BaSc₂As₂ [I4/mmm, No. 139], (101) face, 12.5 Å thick layer / vdW-DF-cx (remark: doubtful: it includes the strain energy of another functional's geometry) / surface energy 1.1 J/m²
Mn₅Fe₂ [C2/c, No. 15], (001) face, 9.4 Å thick layer / MEAM (force field) / surface energy 1.8 J/m²
RhCo [P3̄m1, No. 164], (101̄0) face, 9.0 Å thick layer / GGA-PBEsol / surface energy 2.6 J/m²
MgVO₃ [Cmcm, No. 63], (010) face, 10.1 Å thick layer / r2SCAN meta-GGA / surface energy 0.9 J/m²
TiCoAs [Pnma, No. 62], (010) face, 3.7 Å thick layer / SevenNet-l3i5 (machine-learned potential) / surface energy 1.5 J/m²
ZrTa₂WC₄ [I4̄m2, No. 119], (100) face, 8.9 Å thick layer / GGA-PBEsol / surface energy 1.6 J/m²
Co₂Pd₃Ni [P3m1, No. 156], (112̄0) face, 6.6 Å thick layer / EAM (force field) / surface energy 1.8 J/m²
Fe₂Ni₅ [R3̄m, No. 166], (112̄0) face, 4.9 Å thick layer / MACE-MPA-0 (machine-learned potential) / surface energy 2.4 J/m²
MgTiZn₂ [Fm3̄m, No. 225], (110) face, 8.9 Å thick layer / GGA-PBEsol / surface energy 1.4 J/m²
YAgAl [P-62m], (10-10) surface, 6.2 Å film / WC (remark: doubtful: it includes the strain energy of another functional's geometry) / surface energy 1.5 J/m²
Ti₂Pd₂In [P4/mbm, No. 127], (100) face, 14.7 Å thick layer / r2SCAN+SOC / surface energy 1.9 J/m²
Ti2Nb3N5 [I4/mmm], (110) surface, 8.6 Å film / r2SCAN meta-GGA / surface energy 1.3 J/m²